Calculated properties

LAK on r2SCAN geometries gives an O atom (bonded to 2 In, 1 Ga and 1 Zn; to 1 In, 1 Ga and 1 Zn without the defect; 3.55 Å from the defect) at an O vacancy holding one H (charge +1; as H on metal; the missing O was bonded to 1 In and 3 Zn; nearest metals Zn at 1.9 Å, Zn at 2.0 Å, In at 2.0 Å, Zn at 2.8 Å and Zn at 3.3 Å) in glassy InGaZnO$_{4}$ (remark: such values missed their lab check; a learned potential made the glass; includes a lasting rearrangement of the glass) a ¹⁷O quadrupole coupling constant (C_Q) of -2.91 MHz.